Calculated properties

H_i near the a-ZrO2/a-Al2O3 interface, on the a-Al2O3 side, 0.6 Å from interface 1, bonds: 1 O at charge +1, 2 Zr at charge -1 / HSE06 (remark: one site in one model; a metastable level; this method missed its lab check) / (0/-1) charge transition level above the a-ZrO2 VBM: 2.14 eV / trap depth below the conduction band of amorphous ZrO2, 0/-1 transition: 2.92 eV / (0/-1) charge transition level above the a-Al2O3 VBM: 2.17 eV / trap depth below the conduction band of amorphous Al2O3, 0/-1 transition: 3.27 eV